First-principles data

## orthorhombic MgSiN2 [Pna21, #33]
r²SCAN results
largest principal effective mass of holes: 3.16 m₀
energy separation between the highest and second-highest valence bands at the VBM k-point: 0.00 eV
minimum energy separation to the next conduction band for states near the CBM: 1.09 eV
minimum VB1–VB2 splitting over states near the VBM: 0.00 eV
magnitude of the exchange splitting of the conduction band edge: 0.00 eV
energy separation between the VBM and the opposite-spin valence band edge: 0.00 eV